Computed values

C10H10CoI (Cmcm) was studied in r²SCAN+rVV10, where its modulus of the iodine nuclear quadrupole coupling e²Qq/h equals 18.6 MHz and its max. NQR freq. (I) equals 5.50 MHz.